Fe₄Nb₄TaAs₄ in I4/m, No. 87, (100) surface plane by r²SCAN => γ_surf 1.56 J m-2
Hf₂NiGeTe₅ in P3̄m1, No. 164 by r2SCAN+rVV10 => formation energy per atom -0.71 eV per atom